Simulation summary

r²SCAN gives Ca2Au4ZnSi3 (space group P-4m2) a Zn NQCC (absolute value) of 1.15 MHz and a highest Zn NQR frequency of 0.346 MHz.

r²SCAN predicts that Rb2Ta(IO3)6 (space group R-3) has a Ta NQCC (absolute value) of 402 MHz, a highest Ta NQR frequency of 86.2 MHz, an electric field gradient (EFG) Vzz at iodine nuclei of -49.0 ×10²¹ V/m², an asymmetry parameter of the electric field gradient at I of 0.31, an I NQCC (absolute value) of 815 MHz and a highest I NQR frequency of 240 MHz.

r²SCAN predicts that LuNiGe2 (space group Cmcm) has a Ni NQCC (absolute value) of 5.67 MHz and a highest Ni NQR frequency of 3.02 MHz.

r²SCAN+U+rVV10 gives CuCoCl3 (space group C2/m) a Co NQCC (absolute value) of 4.22 MHz and a highest Co NQR frequency of 0.904 MHz.

r²SCAN predicts that Ca2NiGa3 (space group P6_3/mmc) has a Ni NQCC (absolute value) of 6.69 MHz, a highest Ni NQR frequency of 3.35 MHz, an electric field gradient (EFG) Vzz at gallium nuclei of -6.40 ×10²¹ V/m², an asymmetry parameter of the electric field gradient at Ga of 0.27, a Ga NQCC (absolute value) of 26.4 MHz and a highest Ga NQR frequency of 13.4 MHz.

r²SCAN gives Nb2MoIr (space group P4/mmm) a Mo NQCC (absolute value) of 2.81 MHz and a highest Mo NQR frequency of 0.843 MHz.

r²SCAN predicts that Ca2MgIr2 (space group Immm) has a Mg NQCC (absolute value) of 15.8 MHz and a highest Mg NQR frequency of 4.28 MHz.

r²SCAN+rVV10 gives Sr3BiAs (space group Pmmn) an As NQCC (absolute value) of 16.8 MHz and a highest As NQR frequency of 9.60 MHz.

r²SCAN gives Ti4CoGe (space group P4/mcc) a Co NQCC (absolute value) of 26.6 MHz, a highest Co NQR frequency of 5.70 MHz, an electric field gradient (EFG) Vzz at germanium nuclei of 11.9 ×10²¹ V/m², an asymmetry parameter of the electric field gradient at Ge of 0.00, a Ge NQCC (absolute value) of 56.6 MHz and a highest Ge NQR frequency of 9.43 MHz.

r²SCAN gives double perovskite Ba2DyReO6 an O NQCC (absolute value) of 1.31 MHz and a highest O NQR frequency of 0.391 MHz.

r²SCAN predicts that Sc2HfZnN (space group P4/mmm) has a Hf NQCC (absolute value) of 3562 MHz, a highest Hf NQR frequency of 763 MHz, an electric field gradient (EFG) Vzz at zinc nuclei of 0.18 ×10²¹ V/m², an asymmetry parameter of the electric field gradient at Zn of 0.00, a Zn NQCC (absolute value) of 0.522 MHz and a highest Zn NQR frequency of 0.156 MHz.

r²SCAN gives BaMgPtGe2 (space group I-4m2) a Mg NQCC (absolute value) of 0.589 MHz, a highest Mg NQR frequency of 0.177 MHz, an electric field gradient (EFG) Vzz at germanium nuclei of -11.1 ×10²¹ V/m², an asymmetry parameter of the electric field gradient at Ge of 0.60, a Ge NQCC (absolute value) of 52.8 MHz and a highest Ge NQR frequency of 8.54 MHz.

r²SCAN gives Hf4TiPd (space group P4/mmm) a Pd NQCC (absolute value) of 87.3 MHz and a highest Pd NQR frequency of 26.2 MHz.

r²SCAN+rVV10 predicts that Sr2Ni2Ge (space group R-3m) has a Ni NQCC (absolute value) of 15.6 MHz, a highest Ni NQR frequency of 7.81 MHz, an electric field gradient (EFG) Vzz at germanium nuclei of 12.3 ×10²¹ V/m², an asymmetry parameter of the electric field gradient at Ge of 0.00, a Ge NQCC (absolute value) of 58.1 MHz and a highest Ge NQR frequency of 9.68 MHz.

r²SCAN+U predicts that MnTi2GeO6 (space group R3) has a Ge NQCC (absolute value) of 14.7 MHz and a highest Ge NQR frequency of 2.45 MHz.

r²SCAN gives GdV6Sn6 (space group P6/mmm) a V NQCC (absolute value) of 4.85 MHz and a highest V NQR frequency of 0.988 MHz.

r²SCAN predicts that SrLa7Cu3ZnO16 (space group P1) has a Zn NQCC (absolute value) of 22.5 MHz and a highest Zn NQR frequency of 6.75 MHz.

r²SCAN gives Cs2Al2As2O7 (space group Imm2) an As NQCC (absolute value) of 185 MHz and a highest As NQR frequency of 92.8 MHz.

r²SCAN+rVV10 gives SrInI3 (space group Cmcm) an In NQCC (absolute value) of 58.3 MHz and a highest In NQR frequency of 9.66 MHz.

r²SCAN+U gives RbLiNpBr5 (space group C2/c) a Li NQCC (absolute value) of 0.025 MHz and a highest Li NQR frequency of 0.013 MHz.

r²SCAN predicts that MgZr2Au6 (space group C2/m) has a Zr NQCC (absolute value) of 12.6 MHz and a highest Zr NQR frequency of 3.52 MHz.

r²SCAN+rVV10 gives K2CuVTe4 (space group Fddd) a Cu NQCC (absolute value) of 4.37 MHz, a highest Cu NQR frequency of 2.26 MHz, an electric field gradient (EFG) Vzz at vanadium nuclei of 0.90 ×10²¹ V/m², an asymmetry parameter of the electric field gradient at V of 0.50, a V NQCC (absolute value) of 1.13 MHz and a highest V NQR frequency of 0.237 MHz.

r²SCAN gives BaCa6V4O17 (space group R-3m) a Ca NQCC (absolute value) of 3.14 MHz and a highest Ca NQR frequency of 0.670 MHz.

r²SCAN predicts that Mg2MnRhAs2 (space group Ibam) has a Mn NQCC (absolute value) of 10.9 MHz, a highest Mn NQR frequency of 3.15 MHz, an electric field gradient (EFG) Vzz at rhodium nuclei of -1.94 ×10²¹ V/m², an asymmetry parameter of the electric field gradient at Rh of 0.99, an electric field gradient (EFG) Vzz at arsenic nuclei of -9.42 ×10²¹ V/m² and an asymmetry parameter of the electric field gradient at As of 0.09.